Calculated properties

compound & symmetry & system & theory & result \\
\hline
orthorhombic CaAgSb & Pnma & (010) surface, 4.6 Å film & DFT-HSE06 & theoretical band-gap energy 1.00 eV \\
trigonal Co₂AlGe₂ & P-3m1 & (0001) surface, 4.7 Å film & DFT-PBEsol & surface energy 1.16 J/m^2 \\
trigonal Ti₂Sn₃S₁₀ & P-3m1 & neutral antisite titanium on the tin sublattice (Ti_Sn) (site 2 of 2), 45-atom cell & mBEEF & theoretical largest gap near EF 0.284 eV; theoretical E_gap (HOMO-LUMO) 0.284 eV \\
monoclinic ordered Rb₂MgI₀.₅Cl₀.₅Br₃ & C2/m & - & DFT-HSE06 & mean nearest-neighbour (NN) distance of chlorine for a coordination number of 2 2.525 Å; mean nearest-neighbour (NN) distance of iodine for a coordination number of 2 2.921 Å \\
nickel diselenide (NiSe₂) & - & neutral antisite nickel on the selenium sublattice (Ni_Se) in a sheet, 36-atom cell & DFT-HSE06 & theoretical largest gap near EF 0.428 eV; theoretical E_gap (HOMO-LUMO) 0.428 eV \\
rhombohedral MgLa₂VO₆ & R-3 & (11-20) surface, 11.1 Å film & DFT-r2SCAN & electron affinity χ 3.64 eV \\
monoclinic ordered InP₀.₆₂₅Sb₀.₃₇₅ & Pm & neutral antisite antimony on the indium sublattice (Sb_In) (site 6 of 8), 32-atom cell & DFT-r2SCAN & average outward movement of the atoms coordinating the defect site 0.107 Å; max. displacement of host atoms 0.339 Å \\
CuAu5Sn4 & I4 & - & PET-MAD-S 1.6 (machine-learned potential) & min. optical phonon freq. at Γ (imag. as negative) 36.38 cm⁻¹ \\